Formula & Space group & Case & Method & Remark & Result \\
\hline
the reaction CHCC* → CH* + C2* on N-terminated ε-TaN(10-11) & - & - & RPBE//rev-vdW-DF2 & not checked against measurements & Δ$_{r}$E for separately adsorbed species -0.65 eV \\
the reaction CH3CH2I* → C2H5* + I* on Rh(111) precovered with 6.0 Cl per nm² & - & 1.01 nm² cell & RPBE//rev-vdW-DF2 & any barrier to entering the layer is left out & saddle-point energy with respect to the gaseous reactant 1.17 eV \\
amorphous Ga-Zn mixed oxide with a molar Ga-to-Zn ratio of 1:2 & - & O atom (bonded to 2 Ga and 1 Zn; 3.20 Å from the defect) at interstitial H (charge -1; as a hydroxyl; nearest metals Zn at 2.4 Å, Zn at 2.4 Å, Zn at 2.7 Å, Zn at 2.9 Å and Ga at 3.3 Å) & HSE06 on r2SCAN geometries & such values missed their lab check; a learned potential made the glass; metals trap two of the electrons, and in HSE06 such forms are almost never as stable as charge +1; includes a lasting rearrangement of the glass & ¹⁷O quadrupole coupling constant (C_Q) 5.65 MHz \\
bare Ag(111) surface & - & ordered monolayer of the alcohol C10H5F17O (R-OH → RO* + ½ H2, R = 1H,1H,2H,2H-perfluorodecyl), 3.47 molecules per nm², 1 per cell & optB88-vdW on rev-vdW-DF2 geometries & this kind of calculation missed its lab check; such changes were mostly too negative; noisy by about 0.05 eV & work-function modification Δϕ due to the coating 1.29 eV \\
atomic Si adsorbed on Si-terminated Mo3Si(110) precovered with 11.8 O per nm² & - & 1.35 nm² cell & RPBE//rev-vdW-DF2 & the same calculation in rev-vdW-DF2 missed its lab check on clean surfaces; the surface itself rearranges; the layer rearranges into a higher form than its reference, and a lower one may exist; the layer has a lower arrangement that the search missed & formation energy relative to SiH$_{4}$(g) and H$_{2}$(g) 0.47 eV; adsorption energy difference from the bare surface (positive if weaker) 0.76 eV \\
Al(C$_{2}$H$_{5}$)$_{2}$Cl(ads) → Al(C$_{2}$H$_{5}$)$_{2}$(ads) + Cl(ads) on Al-terminated D023-ZrAl$_{3}$(110) & - & - & RPBE//rev-vdW-DF2 & a reactant or product has no intact minimum & activation energy from the adsorbed reactant 0.08 eV; saddle-point energy with respect to the gaseous reactant -0.42 eV \\
orthorhombic ZrSi$_{2}$ (zirconium disilicide) & Cmcm, #63 & vacancy-assisted Ru migration, on Zr's site, paired with a vacancy of Zr, axes c < a < b & DFT (r2SCAN) & this method missed its lab check & activation energy of diffusion at a fixed vacancy concentration 3.49 eV \\
amorphous In-Ga-Zn oxide (In:Ga:Zn = 5:1:6) & - & O atom (bonded to 2 In and 2 Zn; 1.91 Å from the defect) at interstitial H (charge -1; as a hydroxyl; nearest metals Zn at 2.4 Å, In at 2.4 Å, Zn at 2.4 Å, In at 2.5 Å and Zn at 2.9 Å) & HSE06 on r2SCAN geometries & such values missed their lab check; a learned potential made the glass; the structure isn't a minimum in HSE06; it may ionize in a larger cell; metals trap two of the electrons, and in HSE06 such forms are almost never as stable as charge +1 & ¹⁷O quadrupole coupling constant (C_Q) 4.25 MHz \\
ligand exchange between Sn(CH$_{3}$)$_{4}$ and SiH$_{3}$N(CH$_{3}$)$_{2}$ to give Sn(N(CH$_{3}$)$_{2}$)(CH$_{3}$)$_{3}$ and SiH$_{3}$CH$_{3}$ in the gas phase & - & - & transition-state theory with Eckart tunneling on r2SCAN-D4//ωB97X-D3(BJ) & not checked against measurements & common logarithm of the high-pressure limiting rate coefficient in cm³ molecule⁻¹ s⁻¹ at 100 °C -38.8; common logarithm of the high-pressure limiting rate coefficient in cm³ molecule⁻¹ s⁻¹ at 200 °C -34.0; common logarithm of the high-pressure limiting rate coefficient in cm³ molecule⁻¹ s⁻¹ at 300 °C -30.9; common logarithm of the high-pressure limiting rate coefficient in cm³ molecule⁻¹ s⁻¹ at 400 °C -28.6 \\
interstitial O near the interface of amorphous HfO2 on amorphous InGaZn4O7 & - & 1.0 Å into the amorphous InGaZn4O7 from interface 2, bonded to 2 O at charge +2, bonded to 2 Hf + 1 Zn at charge -2 & TASK & one site in one model; the defect moves or rebonds away from this site; the same calculation in HSE06 missed its lab check & effective Hubbard correlation energy U of the defect at charge +1 -0.27 eV \\
monoclinic InGaZnO$_{4}$ (indium gallium zinc oxide) & P2/m, #10 & Mg-N pair (Mg$_{Zn}$–N$_{O}$), with its cations ordered, on the O site with 2 Ga + 2 Zn neighbours at a mean 2.03 Å, net spin 1 μB at charge 0 and 0 μB at charge -1 & hybrid DFT (HSE06) & the pair isn't bound at some charges; such barriers missed their lab check, and real ones can be far lower & classical barrier to electron trapping by the defect in charge state 0, from configuration-coordinate curves 0.01 eV; electron capture barrier from Marcus theory (initial charge state 0) 0.01 eV; classical activation energy for hole capture at charge -1, from the CC diagram 0.25 eV; Marcus barrier height for hole trapping at the defect with charge -1 0.16 eV \\
amorphous Ga-Zn mixed oxide with a molar Ga-to-Zn ratio of 2:1 & - & Ga atom (neighbours O at 1.83, 1.85 and 1.95 Å; H at 1.52 Å; nearest metal Ga at 2.72 Å; 1.52 Å from the defect) at an O vacancy holding two H (charge 0; as two H on metals; the missing O was bonded to 3 Ga; nearest metals Ga at 1.8 Å, Ga at 2.1 Å, Ga at 2.2 Å, Zn at 3.4 Å and Ga at 3.5 Å) & LAK ΔSCF on r2SCAN geometries & not checked against measurements; a learned potential made the glass & Ga 2p core-level binding energy shift relative to the Ga average in the defect-free film -0.44 eV \\
adsorbate-free β-Ga$_{2}$O$_{3}$(010) & - & adsorbed product of the step H2O → OH* + H* (H2O dissociates at a bond to H), coverage 0.73 per nm² & r2SCAN on r2SCAN+rVV10 geometries & the surface is metastable, as it has a lower form; the product may have lower forms & adsorbate-induced vacuum level shift relative to the adsorbate-free surface -0.40 eV \\
hydroxylated α-Al2O3(0001), with 15.3 bridging OH per nm² & - & band of the Al-O stretch of OH bonded to two Al (mixed with the bend of OH bonded to two Al; 3 modes per cell) at the reacting site after the step O-H* + MoCl5 → O-MoCl4* + HCl, 1.4 nm² cell & r2SCAN+rVV10 & the product may have lower forms; less sure, as it couples to atoms that were held & band composition (share of the assigned motion) 57 % \\
ordinary O atom close to the interface between HfO$_{2}$ and the underlying Si(001) & - & 0.0 Å into the Si from interface 1, the upper (001) face of Si against HfO2, total charge +1, reaction: H in a bond of the channel → H on the interface's O & HISS + transition-state theory with a kT/h prefactor & one path at one site in one model; an end point may not be fully relaxed; the products have a lower arrangement; not checked against measurements & log10 of the backward rate constant in s⁻¹, including ZPE correction, at 125 °C 3.6; log10 of the backward rate constant in s⁻¹, including ZPE correction, at 400 °C 7.7 \\
GaN (gallium mononitride) & - & Ca-Sn pair (Ca$_{Ga}$–Sn$_{Ga}$), charge +1, spin 1/2, about C1 symmetry, nucleus: Ga with 4 N at 1.93 to 1.95 Å, 4.65 Å from the atom with the most spin & hybrid DFT (HSE06) & the isotropic part lacks core polarization & gallium-69 contact hyperfine constant -8.76 MHz; dipolar hyperfine coupling T(⁶⁹Ga) (A∥ = A$_{iso}$ + 2T) 3.19 MHz \\
trigonal Al3 Pt2 & P$\bar{3}$m1, #164 & unsupported (0001) film with a thickness of 3.11 nm, made, 30 atomic layers, both faces Al-terminated and cut 0.97 Å above the next Pt layer, 300 K, current along [11-20] & RPBE on rescaled r2SCAN geometries & not checked against measurements & Sharvin conductance per width G$_{Sh}$/W at a Fermi-level offset of -0.2 eV 20.2 G₀/nm; Sharvin conductance per width G$_{Sh}$/W at a Fermi-level offset of -0.1 eV 20.0 G₀/nm; Sharvin conductance per width G$_{Sh}$/W at a Fermi-level offset of +0.1 eV 17.6 G₀/nm; Sharvin conductance per width G$_{Sh}$/W at a Fermi-level offset of +0.2 eV 16.3 G₀/nm \\
InP (indium monophosphide) & - & H-H pair (H$_{i}$–H$_{i}$), charge 0, D2d symmetry, local vibrational mode: the 2nd highest of 3, mainly a rattling of the whole H2 molecule, 2-fold degenerate & DFT (r2SCAN) & - & fractional contribution of one of the defect's two hydrogen atoms to the kinetic energy of the mode 0.50; proportion of the vibrational mode's kinetic energy carried by the other atom of the defect's H pair 0.49 \\
gaseous BMe(OPh) & - & name: methyl(phenoxo)boron & ωB97M-V//ωB97X-D3(BJ) & not checked against measurements & IP_ad 5.56 eV \\
the gas-phase dissociative electron attachment e⁻ + VCpF → VF⁻ + Cp & - & - & CCSD(T)//ωB97X-D3(BJ) & not checked against measurements & thermochemical threshold at 0 K 3.82 eV \\
4H-carborundum & - & Os at the Si position (Os$_{Si}$), 4H polytype, charge -1, spin 1/2, on the hexagonal site of Si, about Cs symmetry, nucleus: C with 3 Si at 1.85 to 1.88 Å and 1 Os at 2.00 Å, 2.0 Å from the atom with the most spin, mean of 2 alike & r2SCAN on HSE06 geometries & in a test radical the isotropic part was over 25% off the all-electron value & isotropic HFCC for ¹³C -7.52 MHz; ¹³C anisotropic hyperfine parameter b (A∥ = a + 2b) 2.91 MHz \\
gaseous GeMeCl3 & - & name: trichloro(methyl)germane & binary-encounter-Bethe (BEB) theory on G0W0 levels//ωB97X-D3(BJ) & not checked against measurements & total ionisation cross section σ$_{ion}$ for 100 eV electrons 15.4 Å²; total ionisation cross section σ$_{ion}$ for 200 eV electrons 11.8 Å²; total ionisation cross section σ$_{ion}$ for 500 eV electrons 6.73 Å²; total ionisation cross section σ$_{ion}$ for 1000 eV electrons 4.02 Å² \\
clean germanium (100) surface with p(2×2) dimer buckling & - & gain peak (mostly the umbrella of CH3 bonded to Si) in the infrared difference spectrum (after less before, reacting groups only, field normal to the surface, 20 cm-1 line width) of the step SiMe3(NMe2) → SiMe3* + NMe2*, 1.3 nm² cell & r2SCAN+rVV10 & not checked against measurements; the product may have lower forms & gain in integrated IR intensity per cell, taken as that of one line of matching height 5.9 km/mol \\
MgO (magnesium monoxide) & - & N-N pair (N$_{O}$–N$_{O}$), charge -1, spin 1/2, about D2h symmetry & r2SCAN on HSE06 geometries & - & summed spin population Σρ(Mg) 0.05 electrons; summed spin population Σρ(N) 0.88 electrons; summed spin population Σρ(O) 0.07 electrons \\